Computed values

With ωB97M-V//r2SCAN+rVV10, we obtain for the reaction Sr* + 2 F* + 2 H2(g) → Sr vacancy + SrH2(g) + 2 HF(g) at a top Sr atom (originally bonded to 7 F) on SrF₂ (111) surface (in-plane supercell area: 1.29 nm2) (remark: r2SCAN+rVV10 missed its lab check on which materials etch) an overall reaction energy per removed atom of 11.25 eV. With ωB97M-V//r2SCAN+rVV10, we obtain for the reaction O-H* + AlMe2(OiPr) → O-AlMe(OiPr)* + CH4 (AlMe2(OiPr) = isopropoxodimethylaluminium) on amorphous HfO₂ with 6.7 OH/nm² (1.19 nm² periodic slab model) (remark: r2SCAN+rVV10 missed its lab check on barriers; includes a rearrangement of the surface; one patch of a glass that a learned potential made) an activation barrier relative to the adsorbed state of 1.23 eV. Calculations on a surface Mo atom (bonded to H and 10 Mo, and to S of the adsorbate; 0.1 Å above the adsorbate-free surface's top heavy atom) beside reacted MeSH (split into CH3S (on Mo) and H (on Mo)) on clean (110) surface of molybdenum (at a coverage of 0.89/nm²) with r2SCAN on r2SCAN+rVV10 geometries (remark: other products may be lower) yield a ground-state Bader charge of Mo of 0.34 e and a final-state partial charge on Mo from Bader analysis, including the charge of the core hole of -0.12 e. With TASK on r2SCAN+rVV10 geometries, we obtain for a shorted capacitor of tetragonal (P4mm) PbZr0.5Ti0.5O3 (001) between SrO-ended SrIrO3(001) electrodes (17 cation planes thick, ending in (Zr,Ti)O2, ordered alloy, cubic perovskite SrIrO3 strained to fit the film, abrupt single-domain model) (remark: the same calculation in r2SCAN+rVV10 missed its lab check; sensitive to spin; a band edge is near the Fermi level in r2SCAN+rVV10, so carriers may spill into the film; includes any change in the interface's bonding) a change in electron Schottky barrier height on polarization reversal (P away from minus toward the electrode) of 2.42 eV. Calculations on an adlayer of MoCp on Si-terminated hexagonal MoSi2(10-11) (periodic surface cell of 1.78 square nanometres) with rev-vdW-DF2 (remark: not checked against measurements) yield an integral formation energy per adsorbate at 0.6 nm⁻², Mo(s)/CH₄(g)/H₂(g) references of 4.26 eV, an integral formation energy per adsorbate at 1.1 nm⁻², Mo(s)/CH₄(g)/H₂(g) references of 4.31 eV and an integral formation energy per adsorbate at 1.7 nm⁻², Mo(s)/CH₄(g)/H₂(g) references of 4.34 eV. Calculations on the gas-phase ion-pair formation e⁻ + GaF3(SMe2) → GaF3⁻ + Me2S⁺ + e⁻ with r2SCAN-D4//ωB97X-D3(BJ) (remark: not checked against measurements) yield a 0 K thermochemical threshold energy of 7.86 eV. Calculations on In-substituted SiGe (F-43m, Ge-site dopant fraction 6.25%, dopant concentration 1.5×10²¹ cm⁻³) (atomically ordered alloy, neutral dopants on a regular lattice, r2SCAN cell of the dopant-free crystal) with r2SCAN (remark: not checked against measurements) yield a Δ(EV − EF) due to SOC for the undoped host with rigid bands at the same hole concentration p of 0.056 eV. Calculations on an adlayer of TiCp on N/Ti-terminated TiN(100) (1.07 nm² cell) with RPBE//rev-vdW-DF2 (remark: not checked against measurements; lies above a mixture of thinner and denser layers in rev-vdW-DF2) yield an integral formation energy per adsorbate at 1.9 nm⁻², Ti(s)/CH₄(g)/H₂(g) references of 6.14 eV.